Relaxed structures from a DFT study of interstitial O near the interface of amorphous Al2O3 on amorphous In3GaZn2O8

They can include metastable forms and reference structures, such as a clean host or a free molecule. Learned potentials proposed many of the starting structures, and made any amorphous part.

A periodic cell (Al104Ga20In60O317Zn40, charge +1, net moment 1 μB), relaxed in HSE06:
541
Lattice="11 11 0 -11 11 0 0 0 26.1985" pbc="T T T"
O -3.462 9.476 0.245
O 7.538 9.46 0.24
O 0.33 10.062 0.204
O 0.326 21.055 0.204
In -2.763 3.524 0.392
In -2.747 14.526 0.383
O -5.468 7.19 0.612
O 5.533 7.172 0.605
In 2.579 14.748 0.65
In 2.579 3.751 0.657
Zn -4.071 11.237 0.801
Zn 6.931 11.218 0.802
Zn -7.398 11.341 0.771
Zn 3.598 11.33 0.767
O -1.755 5.166 1.018
Ga -5.263 5.305 1.034
O -1.758 16.175 1.013
Ga -5.262 16.29 1.041
In 3.467 7.463 1.09
O 1.318 7.714 1.137
In -1.612 9.109 1.063
O -5.01 14.202 1.144
O 5.989 14.189 1.128
In 3.468 18.469 1.095
O 1.318 18.711 1.138
In -1.615 20.093 1.067
O 3.867 5.221 1.415
In 0.096 6.019 1.405
O 3.867 16.223 1.409
In 0.1 17.013 1.405
Zn 0.052 2.421 1.61
Zn 0.063 13.408 1.609
O -1.818 2.254 1.698
O -7.731 9.674 1.745
O 3.269 9.668 1.744
O -1.809 13.262 1.698
Zn -9.669 9.709 1.947
Zn 1.332 9.718 1.948
O -7.697 13.038 1.919
O 3.296 13.026 1.917
O 1.054 3.965 2.279
O 1.055 14.97 2.269
O -1.535 7.5 2.379
O -5.142 11.143 2.429
O 5.85 11.12 2.426
O -1.535 18.492 2.39
O -2.139 10.512 2.566
O 8.851 10.499 2.567
O -10.132 11.792 2.56
O 0.861 11.79 2.574
O -4.474 5.664 2.738
Zn -2.535 5.742 2.706
O -4.471 16.667 2.748
Zn -2.534 16.736 2.707
In -5.649 13.141 2.777
In 5.353 13.122 2.755
O 3.916 7.264 3.147
O -7.072 7.265 3.155
Zn 4.119 5.18 3.413
Zn 4.111 16.161 3.407
Zn -2.135 2.715 3.524
Ga -0.678 11.087 3.51
Ga 10.325 11.092 3.479
Ga -8.658 12.538 3.469
Ga 2.345 12.529 3.475
Zn -2.119 13.721 3.522
O 0.561 6.498 3.599
O 0.251 9.441 3.631
In 4.258 9.436 3.575
In -6.745 9.451 3.575
O 0.573 17.503 3.603
O 0.246 20.446 3.63
O -3.836 12.982 3.938
O 7.154 12.957 3.934
O -1.565 4.498 4.002
O -1.553 15.505 4.007
Ga -0.797 7.741 4.085
In -3.745 10.714 4.128
In 7.251 10.701 4.143
Ga -0.795 18.738 4.095
O -4.873 8.949 4.199
O 6.131 8.934 4.198
O -6.279 14.517 4.198
O 4.712 14.49 4.171
In 0.639 4.432 4.311
Zn 2.305 7.095 4.272
O 3.499 11.321 4.296
O -7.471 11.355 4.284
In 0.648 15.435 4.301
Zn 2.318 18.1 4.286
In -4.605 6.911 4.544
O -0.962 1.485 4.589
In 6.428 6.904 4.565
O -0.957 12.496 4.609
O 2.652 5.266 4.826
O 2.663 16.262 4.823
O 1.772 2.571 4.887
O -2.479 7.145 4.95
O 1.764 13.568 4.887
O -2.463 18.15 4.98
O -8.084 8.713 5.216
O 2.929 8.675 5.231
Zn 1.18 9.485 5.384
Zn 1.161 20.501 5.398
O -2.164 10.19 5.54
O -4.168 5.003 5.646
O 8.81 10.189 5.588
In -4.668 13.896 5.612
In 6.285 13.883 5.588
O -4.135 15.999 5.668
O -0.183 8.111 5.878
O -0.175 19.106 5.88
In -2.065 5.006 6.016
Zn -6.648 11.514 6.024
O -4.625 11.518 5.985
Zn 4.315 11.486 6.042
O 6.332 11.499 5.983
In -2.036 16.001 6.029
In 3.147 3.857 6.168
O -5.858 6.954 6.238
In 3.102 14.861 6.198
O 0.075 4.874 6.28
O 5.181 6.931 6.257
O 0.108 15.856 6.283
Zn 1.164 1.591 6.532
In -1.864 12.064 6.461
In 9.16 12.066 6.455
Zn 1.15 12.575 6.522
O -6.455 13.388 6.611
O 4.502 13.373 6.608
O -2.904 2.957 6.699
In -2.162 8.423 6.753
O -2.868 13.971 6.754
In -2.123 19.423 6.808
O 1.201 10.64 6.88
O -9.898 10.664 6.892
Zn 0.345 6.59 7.051
In 3.868 8.213 7.101
In -7.136 8.274 7.091
Zn 0.371 17.584 7.051
Zn -5.179 5.474 7.264
Zn -5.109 16.479 7.313
O -0.418 2.097 7.451
O -0.399 12.949 7.541
O -1.696 6.465 7.59
O 4.335 10.242 7.597
O -6.669 10.301 7.583
O -1.655 17.444 7.602
O 2.14 2.84 7.741
O 2.105 13.825 7.748
O 1.746 7.756 7.892
O -3.846 8.764 7.9
O 7.181 8.781 7.946
O 1.75 18.788 7.859
O 4.172 4.715 8.038
In -4.562 10.784 7.997
In 6.436 10.775 7.988
O 4.138 15.7 8.029
Ga 0.911 9.473 8.234
Ga 0.88 20.476 8.254
O -2.646 11.554 8.364
O 8.345 11.603 8.377
In -6.969 13.542 8.683
In 3.976 13.5 8.69
O -0.836 9.194 8.842
In 7.742 13.805 8.769
O -4.206 4.815 8.864
O 5.939 12.701 8.944
In -3.197 13.796 8.854
O -4.158 15.864 8.928
O -0.857 20.165 8.857
In 0.385 3.066 9.047
O -5.024 12.741 8.95
In 0.376 14.018 9.095
Zn -2.45 5.682 9.178
O 4.396 7.938 9.174
O -6.646 8.02 9.161
Zn -2.311 16.606 9.196
O -1.574 3.95 9.62
O -1.533 14.86 9.687
In -4.493 8.116 9.757
In 6.543 8.098 9.788
O -9.162 9.663 9.838
In 3.937 10.037 9.803
In -7.025 10.091 9.837
Zn 2.194 18.562 9.813
Zn 2.155 7.526 9.863
O 1.803 9.625 9.858
O 3.274 11.987 9.908
O -7.68 12.052 9.93
In 4.652 5.301 9.985
In 4.685 16.244 9.972
In -1.692 11.065 10.118
In 9.315 11.182 10.135
O -0.06 1.364 10.246
O -4.913 10.126 10.19
O 6.04 10.091 10.249
O 1.752 3.86 10.396
O -2.571 7.235 10.396
Ga -0.917 8.079 10.377
O -0.123 12.343 10.395
O 1.791 14.83 10.384
O -2.565 18.183 10.417
Ga -0.935 19.115 10.478
Zn -9.432 11.492 10.61
O 0.458 17.968 10.634
O 0.418 6.888 10.661
Zn 1.555 11.479 10.671
O -6.437 14.335 10.697
O 4.547 14.291 10.688
O -2.997 12.658 10.844
O 7.988 12.822 10.839
Zn -5.029 12.735 10.938
Zn 5.948 12.804 10.938
O -5.076 6.501 11.028
O 3.134 17.361 11.015
O 3.127 6.375 11.087
O 5.912 6.512 11.123
O -1.183 9.536 11.55
O -1.172 20.68 11.524
Ga -8.054 13.903 11.552
Ga 2.932 13.932 11.61
In -1.948 3.354 11.652
In 1.348 16.404 11.833
In 1.336 5.348 11.885
In -1.68 13.845 11.866
Zn -3.334 17.051 11.896
O -7.162 9.504 11.986
O 3.722 9.494 11.982
Zn -3.297 6.627 12.204
O -8.859 12.399 12.25
In -6.527 7.434 12.265
In 4.49 7.492 12.337
O 2.133 12.42 12.303
Zn 5.604 10.319 12.436
O -0.121 14.969 12.43
O -0.202 3.743 12.501
Zn -5.306 10.253 12.641
O -3.049 15.348 12.596
O -3.119 4.726 12.664
O -4.703 8.387 12.742
O -5.556 12.149 12.662
O 5.452 12.179 12.654
O 2.831 4.163 12.889
O 6.241 8.576 12.852
O 2.918 15.258 12.871
O -1.48 18.669 13.003
Ga -1.061 9.01 13.336
O -0.923 12.383 13.347
Ga -0.692 20.765 13.357
O -0.655 0.668 13.514
O -2.604 18.23 13.483
O -2.265 7.619 13.57
Ga 0.896 12.484 13.631
Ga 1.033 1.431 13.662
In 2.502 9.447 13.674
In -8.279 9.5 13.735
O 0.642 8.409 13.758
O 0.707 5.681 13.925
O 0.757 16.816 13.9
O 0.75 19.68 13.863
O -7.512 7.539 14.021
O 3.396 7.502 14.018
Al -0.025 15.273 14.144
Al -0.109 4.174 14.188
Ga -5.081 12.961 14.212
O -5.318 14.809 14.216
Al -3.48 4.17 14.319
Ga 6.058 12.798 14.269
O 5.748 14.684 14.294
Al -3.465 15.134 14.306
Zn 3.88 4.447 14.384
O 7.882 13.349 14.355
Zn 3.946 15.354 14.412
O -3.289 13.352 14.529
O 1.425 10.987 14.566
O -9.21 11.081 14.634
In -3.865 8.491 14.654
In 7.116 8.738 14.699
O -4.651 10.419 14.666
O 0.973 13.948 14.748
O 0.865 2.846 14.79
O 6.416 10.703 14.767
Al 0.718 7.077 14.929
O 9.221 9.792 14.88
O -1.545 9.948 14.873
Al 0.737 18.209 14.898
O -1.549 15.477 15.017
O -1.59 4.462 15.094
In 9.178 12.027 15.325
In -1.823 12.065 15.251
O -3.74 5.658 15.398
O -3.724 16.61 15.383
O 3.066 9.352 15.741
O -7.832 9.33 15.833
O -0.83 18.238 15.807
O 4.064 5.742 15.917
O -0.791 7.239 15.887
Al -7.332 7.584 15.878
Al 3.637 7.602 15.861
O -5.763 12.526 15.935
O 4.075 16.742 15.914
Al -2.048 5.968 15.985
O -5.355 7.661 15.998
O 5.629 7.67 15.952
Al -2.036 16.919 15.964
O 5.322 12.605 16.05
O 1.917 17.854 16.144
O 1.916 6.814 16.16
O 3.005 3.499 16.289
Al -1.212 8.95 16.335
Al -9.056 10.511 16.339
Al 1.849 10.526 16.283
Al -4.842 11.029 16.295
O 3.03 14.525 16.3
Al 5.778 5.827 16.4
Al -1.253 19.901 16.356
Al -5.227 5.852 16.455
Al 6.181 11.115 16.461
Al 1.239 13.654 16.514
Al 1.219 2.632 16.563
Al 2.384 5.166 16.715
O 8.056 8.429 16.685
O -2.899 8.454 16.654
O -0.59 13.067 16.689
Al 2.379 16.194 16.696
O -0.615 2.055 16.754
O -3.171 11.382 16.806
O 0.31 9.718 16.944
O 7.892 11.384 16.902
O 2.06 12.149 16.895
O 0.3 20.716 16.893
O 0.643 4.311 17.045
O -8.967 12.14 16.967
Al -6.46 13.832 16.966
Al 4.554 13.889 17.012
O 0.652 15.32 17.048
O -5.268 15.147 17.231
O 5.731 15.204 17.299
Al -1.22 3.601 17.418
O -5.477 9.83 17.422
O 5.496 9.816 17.421
Al -1.214 14.568 17.414
Al 6.504 8.228 17.526
Al -4.438 8.269 17.532
O -2.104 16.148 17.548
O -2.102 5.181 17.573
O -2.949 13.876 17.837
O -7.146 7.713 17.892
O 3.832 7.737 17.867
O 8.042 13.908 17.851
O -4.357 6.415 18.009
O -4.399 17.378 17.979
Al -3.74 15.44 18.121
Al -3.727 4.482 18.156
O -8.408 10.243 18.23
O 2.593 10.268 18.221
Al -6.911 9.379 18.33
Al 4.069 9.39 18.353
Al -3.092 12.222 18.355
Al 7.927 12.272 18.422
O 2.533 16.316 18.45
O 2.536 5.306 18.463
O -6.803 13.026 18.475
O 4.181 13.06 18.5
Al 0.837 9.633 18.684
Al 2.533 12.145 18.732
Al 0.822 20.634 18.661
O 1.428 2.603 18.844
Al -8.471 12.144 18.762
O 1.422 13.588 18.818
Al 2.696 6.961 18.972
Al 2.69 17.965 18.975
Al 1.095 4.391 19.116
Al 1.097 15.384 19.085
O 1.306 19.011 19.148
O -0.8 3.518 19.207
O 1.326 8.014 19.174
O -4.537 11.624 19.183
O 6.442 11.631 19.153
O -0.802 14.502 19.198
O -0.863 20.116 19.25
O 6.778 8.521 19.272
O -4.177 8.556 19.28
O -0.848 9.11 19.279
O -1.67 11.892 19.363
O 9.328 11.924 19.43
O 0.029 16.768 19.449
O 0.034 5.779 19.462
Al -0.117 12.863 19.548
Al -0.114 1.878 19.563
O -10.215 11.225 19.558
O 0.79 11.223 19.564
Al -3.792 6.831 19.735
Al -3.806 17.795 19.71
O -3.502 4.767 19.909
Al -0.343 7.462 19.925
O -3.513 15.76 19.875
Al -0.351 18.453 19.905
Al -1.571 5.068 19.973
Al -5.934 12.561 19.984
Al 5.051 12.569 19.994
Al -1.576 16.055 19.953
O -2.089 17.825 20.024
O -2.08 6.834 20.063
O -6.486 9.381 20.136
O 4.503 9.377 20.143
Al -4.641 10.019 20.299
Al 6.349 9.999 20.295
Al -1.534 10.369 20.267
Al 9.47 10.366 20.268
O -7.666 11.902 20.428
O 3.329 11.896 20.425
O 3.42 6.791 20.564
O 3.407 17.801 20.57
O 1.817 4.342 20.928
O -5.089 6.416 20.894
O 5.913 6.403 20.894
O 1.823 15.337 20.91
O -5.106 13.858 20.979
O 5.897 13.859 20.985
O -3.044 10.241 21.073
O 7.952 10.218 21.052
O 0.438 1.914 21.294
Al -6.194 7.796 21.301
Al 4.811 7.785 21.304
O 0.43 12.917 21.283
Al -4.888 15.652 21.339
Al 6.118 15.661 21.343
O -5.45 11.391 21.396
O 5.557 11.389 21.383
O -8.942 9.835 21.549
Al -7.224 10.492 21.489
Al 3.77 10.491 21.488
Al -10.059 11.2 21.472
Al 0.942 11.206 21.468
O -1.17 4.653 21.646
O 0.139 7.447 21.636
O 2.055 9.835 21.555
O -1.181 15.655 21.631
O 0.134 18.447 21.616
Al 2.926 5.52 21.672
O -0.602 10.423 21.738
O 10.398 10.411 21.738
Al 2.922 16.518 21.664
O -4.857 8.824 21.968
O 6.141 8.819 21.964
Al 1.353 3.118 22.107
Al 1.354 14.117 22.091
O 4.338 4.586 22.23
O 4.34 15.594 22.229
Al -4.509 12.703 22.31
Al 6.494 12.698 22.313
Al 1.677 8.174 22.4
Al 1.675 19.17 22.392
Al 0.093 5.774 22.537
Al 0.086 16.773 22.52
O -7.399 8.296 22.585
O 3.602 8.292 22.583
Al 7.531 9.598 22.648
Al -3.469 9.603 22.656
O -2.852 13.311 22.697
O 8.149 13.313 22.699
O -3.84 4.872 22.848
O 1.867 6.327 22.825
O -3.84 15.864 22.839
O 1.858 17.325 22.814
Al -2.197 4.124 22.99
O -8.267 13.425 23.027
O 2.736 13.429 23.017
Al -2.196 15.117 22.982
O 0.619 4.067 23.349
O -7.044 10.93 23.296
O 3.958 10.93 23.29
O 0.615 15.064 23.333
Al -0.579 10.009 23.43
O -10.007 11.417 23.438
O 0.995 11.428 23.434
Al -0.579 21.005 23.434
O -2.052 8.916 23.466
Al -6.881 14.402 23.527
Al 4.121 14.405 23.523
O -2.056 19.913 23.466
O -3.991 11.104 23.568
O 7.003 11.098 23.554
O -5.44 13.388 23.695
O 5.56 13.387 23.694
O -1.219 5.901 23.767
O -1.218 16.901 23.755
O 0.714 8.821 23.864
Al -8.377 11.863 23.884
Al 2.627 11.868 23.878
O 0.71 19.81 23.859
O -6.029 6.459 24.091
O 4.974 6.452 24.079
Al -4.484 5.784 24.242
Al -6.893 7.926 24.215
Al 4.106 7.915 24.211
Al -4.485 16.77 24.235
Al -5.612 10.823 24.341
Al 5.389 10.807 24.335
Al -2.479 12.513 24.258
Al 8.533 12.527 24.262
Al -1.791 7.396 24.411
Al -1.791 18.39 24.408
O -1.675 3.366 24.607
O -1.192 11.328 24.563
O 9.807 11.327 24.563
O -1.672 14.367 24.602
O -3.485 7.14 24.836
O -5.653 9.12 24.812
O 5.349 9.106 24.807
O -3.483 18.122 24.834
Al 0.058 3.832 24.976
Al 0.062 14.831 24.964
O 2.783 8.052 25.346
Al 0.512 11.595 25.35
O -7.009 14.389 25.308
O 3.992 14.381 25.305
O 2.782 19.057 25.349
Al 0.509 0.592 25.357
O -4.418 4.65 25.597
Al 0.983 8.41 25.621
O -8.675 11.604 25.557
O 2.329 11.604 25.551
O -3.559 12.798 25.649
O 7.439 12.791 25.644
Al -5.331 13.588 25.596
Al 5.662 13.562 25.591
O -4.429 15.624 25.583
Al 0.982 19.405 25.618
O -0.775 7.781 25.79
Al -4.495 8.228 25.816
Al 6.506 8.212 25.811
O -5.829 11.768 25.832
O 5.171 11.75 25.827
O 0.44 13.313 25.85
O -0.775 18.773 25.788
O 0.433 2.31 25.854
O 1.007 4.923 25.985
O 1.009 15.924 25.975
